Computed values

We ran DFT (r2SCAN) on an O atom (bonded to 2 In and 1 Ga; 3.71 Å from the defect) at an O vacancy holding one H (charge -1; as H on metal; the missing O was bonded to 2 In and 1 Ga; nearest metals Ga at 2.0 Å, In at 2.6 Å, In at 2.9 Å, Ga at 2.9 Å and Zn at 3.3 Å) in a-InGaZnO₄ (low density, 5.53 g/cc) (remark: not checked against measurements; a learned potential made the glass; metals trap two of the electrons, and in HSE06 such forms are almost never as stable as charge +1; without the cell's charged background, about 0.2 eV higher per unit of positive charge; with the core hole its sign may differ) and found that its initial-state contribution to the O 1s binding energy shift from the average over O atoms in the defect-free film is 0.07 eV and its O 1s binding energy shift in the initial-state approximation, relative to the same atom without the defect is 0.12 eV.